Simulation summary

| Compound | Symmetry | System | Theory | Remark | Result |
|---|---|---|---|---|---|
| wurtzite Zn<sub>0.67</sub>Mg<sub>0.33</sub>O doped with Zr (2.08% of cation sites), charge-compensated by cation vacancies (2.08% of cation sites) | - | stress-free, single Zn<sub>30</sub>Mg<sub>16</sub>ZrO<sub>48</sub> special quasirandom structure, collective polarization reversal through the hexagonal-BN-like intermediate | PBEsol | the same calculation in r2SCAN+rVV10 missed its lab check; real films switch at far lower fields | intrinsic coercive field from the path's steepest slope (forward) 6.2 MV/cm; intrinsic coercive field from the path's steepest slope (backward) 8.4 MV/cm |
| adsorbed I atom on the Al-terminated (110) surface of Al<sub>3</sub>Ta carrying 17.2 preadsorbed Al per nm² | - | slab area 1.4 × 10⁻¹⁴ cm² per cell | rev-vdW-DF2 | - | shortest bond from adsorbate I to surface Al 2.76 Å |
| Ru at a Σ = 13 (320)[001] symmetric tilt GB in face-centred cubic Cu | - | areal solute density 1/0.69 nm⁻² | RPBE | only its sign in r2SCAN was checked against measurements | Rice-Wang change in the work of separation per solute atom (negative if embrittling) (solute at its most stable site on either fracture surface) -0.04 eV |
| planar-constrained hexagonal h-Al<sub>0.75</sub>Sc<sub>0.25</sub>N doped with Zr on 6.25% of cation sites and charge-balanced by 2.08% cation vacancies | - | film constrained in plane to the (0001) net of the wurtzite phase, equibiaxial strain +3%, alloy modeled by one Al<sub>32</sub>Sc<sub>12</sub>Zr<sub>3</sub>N<sub>48</sub> SQS | r2SCAN+rVV10 | - | volume per cation site 21.53 Å³; c/a ratio 1.295; mean in-plane stress (positive if tensile) -6.2 GPa |
| O vacancy with added 2 F near the interface of HfO2/SiO2 on Si(001) | - | located 0.1 Å into the amorphous SiO<sub>2</sub> film from interface 1, the upper (001) silicon surface | HSE06 | one site in one model | net spin moment (charge state 0) 0.00 μB |
| reactant complex of the gas-phase ligand exchange Nb((CH3)3CN)(N(CH3)2)3 + Al(CH3)2Cl → Nb((CH3)3CN)(N(CH3)2)2Cl + Al(N(CH3)2)(CH3)2 | - | 2S+1 = 1 | r2SCAN-D4//ωB97X-D3(BJ) | not checked against measurements | enthalpy at 298 K relative to the separated reactants -148.3 kJ/mol |
| wurtzite-phase GaN(0001) capacitor with MoO<sub>2</sub>-terminated SrMoO<sub>3</sub>(001) top and bottom electrodes shorted together | - | t = 8 cation planes, SrMoO<sub>3</sub> (Pm-3m perovskite) strained to film, abrupt, single-domain | LDA on r2SCAN+rVV10 geometries | the same calculation in r2SCAN+rVV10 missed its lab check; a band edge is near the Fermi level in r2SCAN+rVV10, so carriers may spill into the film; includes any change in the interface's bonding | change in the electron barrier on polarization switching (pointing away from the electrode minus toward it) 1.09 eV |
| tetragonal SrTiO3 | I4/mcm | Ru on Ti's site, net spin 2 μB at charge 0 and 1 μB at charge -1 | r2SCAN | depends on the cell's size; may include a distortion of the host itself; such values missed their lab check | relaxation energy (charge 0, from the geometry of charge -1) 0.63 eV; Huang Rhys factor (charge 0, from the geometry of charge -1) 13; effective phonon energy (charge 0, along the 0/-1 configuration coordinate) 34 meV; relaxation energy (charge -1, from the geometry of charge 0) 0.63 eV; Huang Rhys factor (charge -1, from the geometry of charge 0) 13; effective phonon energy (charge -1, along the 0/-1 configuration coordinate) 34 meV |
| zinc-blende GaAs | F-43m | Bi on Ga's site, net spin 0 μB at charge +2 and 1 μB at charge +1 | HSE06 | such barriers missed their lab check, and real ones can be far lower | Marcus capture barrier (electron capture at charge +2) 1.52 eV; classical capture barrier from the configuration-coordinate curves (hole capture at charge +1) 0.10 eV; Marcus capture barrier (hole capture at charge +1) 0.08 eV |
| F/H-terminated GaN(10-10) (one F per surface Ga, one H per surface N) | - | etch step *NH + HI(g) → I (on 1 Ga) + *NH-H (HI splitting its H-I bond), simulation box with 0.99 nm² in-plane area | transition-state theory on r2SCAN+rVV10 | not checked against measurements | log10 of the rate of crossing the barrier in s⁻¹ (from the gas at 1 Torr, per free site, 25 °C) -22.7; log10 of the rate of crossing the barrier in s⁻¹ (from the gas at 1 Torr, per free site, 250 °C) -12.0; log10 of the rate of crossing the barrier in s⁻¹ (from the gas at 1 Torr, per free site, 600 °C) -6.1; log10 of the rate constant of crossing the barrier in s⁻¹ (from the adsorbed state, 25 °C) -20.5; log10 of the rate constant of crossing the barrier in s⁻¹ (from the adsorbed state, 250 °C) -6.7; log10 of the rate constant of crossing the barrier in s⁻¹ (from the adsorbed state, 600 °C) 0.7 |
| amorphous oxide with a metal composition of In:Ga:Zn = 1:1:2 | - | O atom (bonded to 2 In and 1 Zn; 3.91 Å from the defect) at interstitial H (charge +1; as a hydroxyl; nearest metals Zn at 2.4 Å, In at 2.6 Å, In at 2.7 Å, Zn at 2.9 Å and Zn at 3.0 Å) | LAK on r2SCAN geometries | such values missed their lab check; a learned potential made the glass | quadrupole coupling C_Q of ¹⁷O 3.26 MHz |
| monoclinic HfO2 | P21/c | Ta on Hf's site next to Zr on Hf's site, charge 0, spin 1/2, about C1 symmetry, nucleus: Hf with 7 O at 2.05 to 2.25 Å, 4.04 Å from the atom with the most spin | HSE06 | hardly checked against measurements for such a metal; the isotropic part lacks core polarization | principal ¹⁷⁷Hf hyperfine value (smallest in size) 5.62 MHz; principal ¹⁷⁷Hf hyperfine value (middle in size) 5.95 MHz; principal ¹⁷⁷Hf hyperfine value (largest in size) 7.39 MHz |
| CH<sub>3</sub>Br* on Si-terminated ZrSi<sub>2</sub>(021) (c < a < b) | - | - | rev-vdW-DF2 | this method missed its lab check | adsorption energy (negative if bound) -0.59 eV; formation energy (against CH4(g), HBr(g) and H2(g)) 0.17 eV |
| cubic SrTiO3 (Pm-3m) with Ce on 6.25% of the Ti sites (1.0×10²¹ cm⁻³) | - | periodic array of neutral dopants, at the undoped r2SCAN lattice, no spin-orbit coupling | r2SCAN | not checked against measurements; forms that distort the whole host were lower | band velocity relative to the undoped band's (corrected for the array's band folding, conduction band, at the level that one electron per dopant would reach) 1; spectral weight kept by the unfolded band (conduction band, at the level that one electron per dopant would reach) 72 %; share of the band on Ce (conduction band, at the level that one electron per dopant would reach) 0.4 %; share of the band on the replaced atom before doping (conduction band, at the level that one electron per dopant would reach) 6.0 % |
| the reaction CH3CH(CH2)NCHCHNCH(CH3)CH3* → CH3CH(CH3)NCHCHNC(CH2)CH3* + H* on Al-terminated NiAl(100) | - | - | optB88-vdW//rev-vdW-DF2 | the same calculation in rev-vdW-DF2 missed its lab check | activation barrier from the adsorbed reactant 0.77 eV |
| diamond cubic Si | Fd-3m | Pt on Si's site next to S on Si's site, charge +1, spin 1/2, about C1 symmetry, nucleus: Si with 4 Si at 2.35 to 2.37 Å, 5.97 Å from the atom with the most spin | HSE06 | - | net spin on the atom (in its Voronoi cell) 0.025 electrons; net s spin on the atom (in its PAW sphere) 0.002 electrons; net p spin on the atom (in its PAW sphere) 0.009 electrons; net d spin on the atom (in its PAW sphere) 0.001 electrons |